Calculated properties

| compound | system | functional | remark | ε(+3/+2) − E_VBM, a-HfO₂ [eV] |
|---|---|---|---|---|
| Cl-decorated O vacancy near the interface of amorphous HfO₂ on amorphous SiO₂ | a-HfO₂ side of interface 1, d = 2.7 Å | HSE06 | one site in one model; a metastable level; involves a charge at which the stack's own anions bond to each other; this method missed its lab check | 1.04 |